Ti2Rh3Sn (P-3m1) by r²SCAN => orbital-resolved DOS at E_F for Ti 3d (eV⁻¹ per Ti atom) 0.91, orbital-resolved DOS at E_F for Rh 4d (eV⁻¹ per Rh atom) 0.61, orbital-resolved DOS at E_F for Sn 5s (eV⁻¹ per Sn atom) 0.032, orbital-resolved DOS at E_F for Sn 5p (eV⁻¹ per Sn atom) 0.31
MgCu4Zn8 (I4/mmm) by r²SCAN => orbital-resolved DOS at E_F for Cu 3d (eV⁻¹ per Cu atom) 0.041, orbital-resolved DOS at E_F for Zn 3d (eV⁻¹ per Zn atom) 0.004
Sr7Au5 (C2/m) by r²SCAN => orbital-resolved DOS at E_F for Sr 4d (eV⁻¹ per Sr atom) 0.48, orbital-resolved DOS at E_F for Au 5d (eV⁻¹ per Au atom) 0.020
Mg5NbRh6 (Cmmm) by r²SCAN => orbital-resolved DOS at E_F for Nb 4d (eV⁻¹ per Nb atom) 0.54, orbital-resolved DOS at E_F for Rh 4d (eV⁻¹ per Rh atom) 0.42
La2CuSiN (P21/m) by r²SCAN => orbital-resolved DOS at E_F for La 5d (eV⁻¹ per La atom) 0.58, orbital-resolved DOS at E_F for La 4f (eV⁻¹ per La atom) 0.039, orbital-resolved DOS at E_F for Cu 3d (eV⁻¹ per Cu atom) 0.10, orbital-resolved DOS at E_F for Si 3p (eV⁻¹ per Si atom) 0.30, orbital-resolved DOS at E_F for N 2p (eV⁻¹ per N atom) 0.062
Sr10RhRu4O20 (I4/m) by r²SCAN => orbital-resolved DOS at E_F for Sr 4d (eV⁻¹ per Sr atom) 0.007, orbital-resolved DOS at E_F for Rh 4d (eV⁻¹ per Rh atom) 0.26, orbital-resolved DOS at E_F for Ru 4d (eV⁻¹ per Ru atom) 0.31, orbital-resolved DOS at E_F for O 2p (eV⁻¹ per O atom) 0.036
HfTi3Sn2C2 (P3m1) by r²SCAN => orbital-resolved DOS at E_F for Hf 5d (eV⁻¹ per Hf atom) 0.52, orbital-resolved DOS at E_F for Ti 3d (eV⁻¹ per Ti atom) 0.76, orbital-resolved DOS at E_F for Sn 5s (eV⁻¹ per Sn atom) 0.020, orbital-resolved DOS at E_F for Sn 5p (eV⁻¹ per Sn atom) 0.20, orbital-resolved DOS at E_F for C 2p (eV⁻¹ per C atom) 0.051
HfNbZn (Amm2) by r²SCAN => orbital-resolved DOS at E_F for Hf 5d (eV⁻¹ per Hf atom) 1.12, orbital-resolved DOS at E_F for Nb 4d (eV⁻¹ per Nb atom) 0.98, orbital-resolved DOS at E_F for Zn 3d (eV⁻¹ per Zn atom) 0.023
YMg2Ni9 (R-3m) by r²SCAN => orbital-resolved DOS at E_F for Y 4d (eV⁻¹ per Y atom) 0.27, orbital-resolved DOS at E_F for Ni 3d (eV⁻¹ per Ni atom) 0.70
Mg5Pt (P-62m) by r²SCAN => orbital-resolved DOS at E_F for Pt 5d (eV⁻¹ per Pt atom) 0.16
actinium (Fm-3m) by r²SCAN => orbital-resolved DOS at E_F for Ac 6d (eV⁻¹ per Ac atom) 1.60, orbital-resolved DOS at E_F for Ac 5f (eV⁻¹ per Ac atom) 0.18
RhIn5 (I4/mcm) by r²SCAN => orbital-resolved DOS at E_F for Rh 4d (eV⁻¹ per Rh atom) 0.35, orbital-resolved DOS at E_F for In 5s (eV⁻¹ per In atom) 0.097, orbital-resolved DOS at E_F for In 5p (eV⁻¹ per In atom) 0.29
AgGa6Sn (P-1) by r²SCAN => orbital-resolved DOS at E_F for Ag 4d (eV⁻¹ per Ag atom) 0.063, orbital-resolved DOS at E_F for Ga 4s (eV⁻¹ per Ga atom) 0.088, orbital-resolved DOS at E_F for Ga 4p (eV⁻¹ per Ga atom) 0.29, orbital-resolved DOS at E_F for Sn 5s (eV⁻¹ per Sn atom) 0.086, orbital-resolved DOS at E_F for Sn 5p (eV⁻¹ per Sn atom) 0.31
RhPt3In2 (Pmc21) by r²SCAN => orbital-resolved DOS at E_F for Rh 4d (eV⁻¹ per Rh atom) 1.14, orbital-resolved DOS at E_F for Pt 5d (eV⁻¹ per Pt atom) 0.51, orbital-resolved DOS at E_F for In 5s (eV⁻¹ per In atom) 0.078, orbital-resolved DOS at E_F for In 5p (eV⁻¹ per In atom) 0.19
NbVW6 (Cmmm) by r²SCAN => orbital-resolved DOS at E_F for Nb 4d (eV⁻¹ per Nb atom) 0.26, orbital-resolved DOS at E_F for V 3d (eV⁻¹ per V atom) 0.43, orbital-resolved DOS at E_F for W 5d (eV⁻¹ per W atom) 0.27
YCu9Si2 (I41/amd) by r²SCAN => orbital-resolved DOS at E_F for Y 4d (eV⁻¹ per Y atom) 1.22, orbital-resolved DOS at E_F for Cu 3d (eV⁻¹ per Cu atom) 0.17, orbital-resolved DOS at E_F for Si 3p (eV⁻¹ per Si atom) 0.74